Computed values

Formula	Symmetry	Functional	Remark	Formation energy referenced to the P-6 phases of Pd4GeSi and Pd4ZrSi [meV atom⁻¹]
Pd12ZrGe2Si3	P-6	DFT-PBEsol	doubtful: it includes the strain energy of another functional's geometry	2.219